DFT results

At the ωB97M-V/SMD//B3LYP-D4 level, the aqueous Si(OH)₂O(SiH₂O)₂ + H₃PO₄ ring-opening reaction (Si–O scission at Si(OH)₂-O, cluster model of strained SiO₂) (3 additional explicit water molecules, 1 M etchant, associative mechanism) (remark: this method missed its lab check) shows a reactant-complex free energy at 25 °C, referenced to the free reactants of 20.0 kJ/mol, a Gibbs energy of activation Δ‡G for TS1 measured from the isolated reactants (formation of the Si-O bond, 25 °C) of 68.4 kJ/mol, a free energy of intermediate 1 (adduct) at 25 °C with respect to the separated reactants of 52.6 kJ/mol, a ΔG of TS2 vs. separated reactants (H transfer, 25 °C) of 58.8 kJ/mol, a Gibbs free energy change from the separated reactants to the second intermediate, an adduct, at 25 °C of 51.4 kJ/mol and a relative Gibbs energy of transition state 3 (Si-O cleavage and 2 H transfers, separated reactants = 0, 25 °C) of 79.8 kJ/mol.

According to r2SCAN-D4/SMD//B3LYP-D4, the aqueous cleavage of the Si-O bond of Si(CH3)3-OSi(CH3)2(OSi(CH3)3) by acid hydrolysis with H3O⁺ (extra explicit H2O: 3, etchant: 1 mol/L, pathway: direct, no adduct) (remark: this method missed its lab check; probably too high, as the hydronium must stay beside the bond) has a reactant-complex free energy at 25 °C, referenced to the free reactants of 20.5 kJ/mol, a Gibbs energy of the transition state relative to the separated reactants (Si-O forms and Si-O breaks, 25 °C) of 94.7 kJ/mol and a relative free energy of the product complex (PC) at 25 °C, with the sum of the isolated reactants set to zero of 32.4 kJ/mol.

At the PBE0-D3(BJ)/SMD//B3LYP-D4 level, acid hydrolysis of the Si–F bond in SiH₃-F by aqueous H₃O⁺ (3 additional explicit water molecules, 1 M etchant, associative mechanism) (remark: this method missed its lab check; probably too high, as the hydronium must stay beside the bond) shows a reactant-complex free energy at 25 °C, referenced to the free reactants of 30.3 kJ/mol, a ΔG of the adduct intermediate with respect to the separate reactants at 25 °C of 46.5 kJ/mol, a Gibbs energy of the Si–F cleavage/H-transfer transition state TS2 at 25 °C relative to the reactants at infinite separation of 70.1 kJ/mol and a relative free energy of the product complex (PC) at 25 °C, with the sum of the isolated reactants set to zero of 51.3 kJ/mol.

According to r2SCAN-D4/SMD//B3LYP-D4, the aqueous cleavage of the Si-Ge bond of Si(GeH3)2F-GeH3 (a cluster model of SiGe) by HF (3 further explicit waters, etchant at 1 mol/L, associative path) (remark: this method missed its lab check) has a reactant-complex free energy at 25 °C, referenced to the free reactants of 31.2 kJ/mol, a free energy of TS1 with respect to the isolated reactants at 25 °C (Si–F formation with 2 H transfers) of 30.8 kJ/mol, a ΔG of the adduct intermediate with respect to the separate reactants at 25 °C of 30.6 kJ/mol, a Gibbs energy of the Si–Ge cleavage/H-transfer transition state TS2 at 25 °C relative to the reactants at infinite separation of 76.8 kJ/mol and a relative free energy of the product complex (PC) at 25 °C, with the sum of the isolated reactants set to zero of -46.5 kJ/mol.

According to r2SCAN-D4/SMD//B3LYP-D4, the oxidation of the Si–Ge bond in the SiGe cluster model Si(SiH₃)₂(OH)-GeH₃ by HO₂⁻ in water (multistep oxidation in 1 M etchant with 3 extra explicit solvent waters) (remark: this method missed its lab check) has a reactant-complex free energy at 25 °C, referenced to the free reactants of 18.3 kJ/mol, a ΔG of the adduct intermediate with respect to the separate reactants at 25 °C of -8.1 kJ/mol, a Gibbs free energy of TS2 (Ge–O bond formation, Si–Ge and O–O bond cleavage, H transfer) relative to the separated reactants at 25 °C of -16.2 kJ/mol and a relative free energy of the product complex (PC) at 25 °C, with the sum of the isolated reactants set to zero of -439.6 kJ/mol.

According to PBE0-D3(BJ)/SMD//B3LYP-D4, the aqueous cleavage of the Si-O bond of SiF-O at a corner of the cage Si4O6, whose other corners bear H (a cluster model of SiO2) by OH⁻ (3 additional explicit water molecules, 1 M etchant, associative mechanism) (remark: this method missed its lab check) has a reactant-complex free energy at 25 °C, referenced to the free reactants of 37.0 kJ/mol, a ΔG_TS1 referenced to the separate reactants (Si–O bond making and H transfer, T = 25 °C) of 40.8 kJ/mol, a ΔG of the adduct intermediate with respect to the separate reactants at 25 °C of -61.6 kJ/mol, a ΔG‡(TS2) with respect to the separated reactants for Si–O bond scission at 25 °C of -56.6 kJ/mol and a relative free energy of the product complex (PC) at 25 °C, with the sum of the isolated reactants set to zero of -119.5 kJ/mol.

At the ωB97M-V/SMD//B3LYP-D4 level, Si nitride Si-N bond cleavage by HF₂⁻ (Si(NH₂)(OH)₂-N(SiH₃)₂ cluster, aqueous phase) (3 additional explicit water molecules, 1 M etchant, associative mechanism) (remark: this method missed its lab check) shows a reactant-complex free energy at 25 °C, referenced to the free reactants of 9.1 kJ/mol, a Gibbs energy of activation Δ‡G for TS1 measured from the isolated reactants (formation of the Si-F bond, 25 °C) of 37.9 kJ/mol, a free energy of intermediate 1 (adduct) at 25 °C with respect to the separated reactants of -11.1 kJ/mol, a ΔG‡(TS2) with respect to the separated reactants for Si–F bond formation at 25 °C of 14.0 kJ/mol, a Gibbs free energy change from the separated reactants to the second intermediate, an adduct, at 25 °C of -25.8 kJ/mol and a Gibbs free energy change for forming the third intermediate (adduct) from the isolated reactants at 25 °C of 33.4 kJ/mol.

According to r2SCAN-D4/SMD//B3LYP-D4, the oxidation of the SiGe model compound Ge(SiH₃)₂F–H at the Ge–H bond with HO₂⁻ in aqueous solution (multistep oxidation in 1 M etchant with 3 extra explicit solvent waters) (remark: this method missed its lab check) has a reactant-complex free energy at 25 °C, referenced to the free reactants of 11.7 kJ/mol, a ΔG of the adduct intermediate with respect to the separate reactants at 25 °C of -17.9 kJ/mol, a Gibbs energy of the second transition state relative to the separated reactants (Ge-O forms, H-O forms, Ge-H breaks, O-O breaks and H transfer, 25 °C) of 53.7 kJ/mol and a relative free energy of the product complex (PC) at 25 °C, with the sum of the isolated reactants set to zero of -382.3 kJ/mol.

At the ωB97M-V/SMD//B3LYP-D4 level, the aqueous cleavage of the Si-N bond of Si(NHSiH3)2F-NHSiH3 (a cluster model of silicon nitride) by water (3 further explicit waters, in pure water, associative path) (remark: this method missed its lab check) shows a reactant-complex free energy at 25 °C, referenced to the free reactants of 22.2 kJ/mol, a Gibbs energy of activation Δ‡G for TS1 measured from the isolated reactants (formation of the Si-O bond, 25 °C) of 41.8 kJ/mol, a free energy of intermediate 1 (adduct) at 25 °C with respect to the separated reactants of 32.6 kJ/mol, a ΔG‡ of TS2 (3 H transfers) measured from the separated reactants at 25 °C of 68.5 kJ/mol, a Gibbs free energy change from the separated reactants to the second intermediate, an adduct, at 25 °C of 12.2 kJ/mol and a Gibbs free energy of TS3 (Si-N bond cleavage) relative to the separated reactants at 25 °C of 12.5 kJ/mol.

At the r2SCAN-D4/SMD//B3LYP-D4 level, the attack of HF(aq) that breaks the Si–N bond of Si(NH₂)₂F-NHSiH₃ (a cluster representing silicon nitride) (no further explicit waters, etchant at 1 mol/L, associative path) (remark: this method missed its lab check) shows a reactant-complex free energy at 25 °C, referenced to the free reactants of -16.8 kJ/mol, a ΔG_TS1 referenced to the separate reactants (Si–F bond making and H transfer, T = 25 °C) of 41.3 kJ/mol, a ΔG of the adduct intermediate with respect to the separate reactants at 25 °C of -45.9 kJ/mol, a ΔG‡(TS2) with respect to the separated reactants for Si–N bond scission at 25 °C of -45.5 kJ/mol and a relative free energy of the product complex (PC) at 25 °C, with the sum of the isolated reactants set to zero of -55.2 kJ/mol.

At the ωB97M-V/C-PCM//B3LYP-D4 level, the aqueous cleavage of the Ge-Si bond of GeH(GeH3)2-SiH3 (a cluster model of SiGe) by water (3 further explicit waters, in pure water, direct path with no adduct) (remark: this method missed its lab check) shows a reactant-complex free energy at 25 °C, referenced to the free reactants of 34.1 kJ/mol, a G(TS1) − G(separated reactants) for Ge-O formation and Ge-Si cleavage at 25 °C of 218.9 kJ/mol, a ΔG of the intermediate vs. separated reactants (bond broken, new group bound to the center, 25 °C) of 210.8 kJ/mol and a relative free energy of the product complex (PC) at 25 °C, with the sum of the isolated reactants set to zero of 42.8 kJ/mol.

According to r2SCAN-D4/SMD//B3LYP-D4, OH⁻ attack on a GeHF₂-SiH₃ cluster representing SiGe with Ge–Si bond rupture in aqueous medium (3 additional explicit water molecules, 1 M etchant, associative mechanism) (remark: this method missed its lab check) has a reactant-complex free energy at 25 °C, referenced to the free reactants of 30.6 kJ/mol, a free energy of intermediate 1 (adduct) at 25 °C with respect to the separated reactants of -49.1 kJ/mol, a relative free energy of the bond-cleaved second intermediate bearing a new group on its center (25 °C, sum of isolated reactants set to zero) of 73.5 kJ/mol and a relative free energy of the product complex (PC) at 25 °C, with the sum of the isolated reactants set to zero of -79.1 kJ/mol.

According to ωB97M-V/SMD//B3LYP-D4, Si nitride Si-N bond cleavage by OH⁻ (Si(NHSiH₃)₃-NH₂ cluster, aqueous phase) (3 additional explicit water molecules, 1 M etchant, associative mechanism) (remark: this method missed its lab check) has a reactant-complex free energy at 25 °C, referenced to the free reactants of 29.4 kJ/mol, a Gibbs energy of activation Δ‡G for TS1 measured from the isolated reactants (formation of the Si-O bond, 25 °C) of 53.7 kJ/mol, a free energy of intermediate 1 (adduct) at 25 °C with respect to the separated reactants of 29.8 kJ/mol, a ΔG of TS2 vs. separated reactants (H transfer, 25 °C) of 33.7 kJ/mol, a Gibbs free energy change from the separated reactants to the second intermediate, an adduct, at 25 °C of 15.2 kJ/mol and a relative free energy of the product complex (PC) at 25 °C, with the sum of the isolated reactants set to zero of -50.3 kJ/mol.

At the LC-ωPBE-D3(BJ)/SMD//B3LYP-D4 level, the aqueous cleavage of the Si-O bond of Si(SiH3)3-OH (a cluster model of silicon) by HF with H3O⁺ (3 further explicit waters, etchant at 1 mol/L, its parts already together, direct path with no adduct) (remark: this method missed its lab check) shows a reactant-complex free energy at 25 °C, referenced to the free reactants of 26.3 kJ/mol, a ΔG(TS) vs. isolated reactants at 25 °C (Si–F formation, Si–O scission, 3 H transfers) of 47.7 kJ/mol and a relative free energy of the product complex (PC) at 25 °C, with the sum of the isolated reactants set to zero of 6.1 kJ/mol.

At the LC-ωPBE-D3(BJ)/SMD//B3LYP-D4 level, the aqueous cleavage of the Si-O bond of Si(OSiH3)2Cl-OSiH3 (a cluster model of SiO2) by H3PO4 (3 further explicit waters, etchant at 1 mol/L, associative path) (remark: this method missed its lab check) shows a reactant-complex free energy at 25 °C, referenced to the free reactants of 33.0 kJ/mol, a Gibbs energy of activation Δ‡G for TS1 measured from the isolated reactants (formation of the Si-O bond, 25 °C) of 54.6 kJ/mol, a ΔG of the adduct intermediate with respect to the separate reactants at 25 °C of 45.7 kJ/mol, a Gibbs energy of the Si–O cleavage/H-transfer transition state TS2 at 25 °C relative to the reactants at infinite separation of 72.9 kJ/mol and a relative free energy of the product complex (PC) at 25 °C, with the sum of the isolated reactants set to zero of 44.1 kJ/mol.

According to LC-ωPBE-D3(BJ)/SMD//B3LYP-D4, the aqueous cleavage of the Ge-Si bond of GeH(GeH3)(SiH3)-SiH3 (a cluster model of SiGe) by HF (3 further explicit waters, etchant at 1 mol/L, direct path with no adduct) (remark: this method missed its lab check) has a reactant-complex free energy at 25 °C, referenced to the free reactants of 27.6 kJ/mol, a ΔG(TS) vs. isolated reactants at 25 °C (Ge–F formation, Ge–Si scission, 3 H transfers) of 185.9 kJ/mol and a relative free energy of the product complex (PC) at 25 °C, with the sum of the isolated reactants set to zero of 38.4 kJ/mol.